DFT results

r²SCAN gives Ca3MnSc3Se8 [R-3m] a mean Bader charge (Ca) of 1.47 e, a mean Bader charge (Mn) of 1.17 e, a mean Bader charge (Sc) of 1.77 e and a mean Bader charge (Se) of -1.36 e.